Simulation summary

crystal  space group  functional  cohesive energy E_coh from diffusion quantum Monte Carlo [eV per atom]
chalcopyrite BeSiAs2  -  diffusion Monte Carlo on cohesion (with LDA's fixed nodes)  3.75
Cs4(CN)Br3  R3m, No. 160  diffusion Monte Carlo on cohesion (with LDA's fixed nodes)  3.70
AlAsS3  C2/m  diffusion Monte Carlo on cohesion (with LDA's fixed nodes)  3.68
LiAl(CN2)2  Pbcn  diffusion Monte Carlo on cohesion (with LDA's fixed nodes)  5.63
aluminium phosphate  Cmcm, No. 63  diffusion Monte Carlo on cohesion (with LDA's fixed nodes)  5.84
CsSi  I41/acd  diffusion Monte Carlo on cohesion (with LDA's fixed nodes)  2.81
C5H4  Cm, No. 8  diffusion Monte Carlo on cohesion (with LDA's fixed nodes)  5.40
phosphorus trifluoride  P63, No. 173  diffusion Monte Carlo on cohesion (with LDA's fixed nodes)  3.99
MgB3N3Se  P-3, No. 147  diffusion Monte Carlo on cohesion (with LDA's fixed nodes)  5.96
chalcopyrite-type LiPN2  -  diffusion Monte Carlo on cohesion (with LDA's fixed nodes)  4.63
SbO(AsO4)  P212121, No. 19  diffusion Monte Carlo on cohesion (with LDA's fixed nodes)  4.28
Mg2OF2  R-3m, No. 166  diffusion Monte Carlo on cohesion (with LDA's fixed nodes)  4.95
strontium hydride iodide  P4/nmm, No. 129  diffusion Monte Carlo on cohesion (with LDA's fixed nodes)  3.19
LiAlB4C4  P63mc, No. 186  diffusion Monte Carlo on cohesion (with LDA's fixed nodes)  6.14
ordered BeTe0.6Se0.4  I-4m2, No. 119  diffusion Monte Carlo on cohesion (with LDA's fixed nodes)  3.61
Cs5Se2I  I4/mcm, No. 140  diffusion Monte Carlo on cohesion (with LDA's fixed nodes)  2.71